First-principles data

SiH4 adsorbed on α-quartz SiO2(10-10) with 7.6 vicinal silanols per nm², coverage 0.76 per nm², intact | rev-vdW-DF2//r²SCAN+rVV10 (remark: the same calculation in r2SCAN+rVV10 missed its lab check) | E<sub>ads</sub> (negative for stable adsorption) -0.18 eV
reduced-density amorphous InGaZnO<sub>4</sub> (ρ = 4.75 g cm⁻³), H atom (of a hydroxyl; nearest O at 0.972 and 2.32 Å; its O has Zn at 1.91 Å (which has 3 O), Ga at 1.95 Å (4 O)) at interstitial H (charge +1; as a hydroxyl; nearest metals Zn at 2.4 Å, Ga at 2.5 Å, Zn at 2.7 Å, Zn at 3.3 Å and Zn at 3.3 Å) | r2SCAN (remark: such values missed their lab check, which had only other elements; a learned potential made the glass; includes a lasting rearrangement of the glass) | NQCC C_Q for ²H 0.279 MHz | asymmetry parameter of the nuclear quadrupole interaction 0.07
substrate-free HfO<sub>2</sub> film with a thickness of 2 cation layers, cut parallel to the (010) plane of the polar Pca21 crystal, polar axis c, with 2 × (O replaced by 2 F) on each face per 26 Å² cell | one-shot HSE06 on r²SCAN+rVV10 orbitals and geometries (remark: not checked against measurements; the film left that phase as it relaxed, and what it became depends on the search) | surface excess energy per unit area, averaged over the top and bottom surfaces and referenced to the crystal and free HF and H<sub>2</sub>O at 0 K -1.457 J/m^2 | energy measured from bulk monoclinic (P21/c) and reservoirs of free HF and H<sub>2</sub>O at 0 K -1125.0 meV per cation | reaction energy relative to the bare film per O replaced by 2 F, consuming HF and releasing H<sub>2</sub>O (negative if favorable) -2.675 eV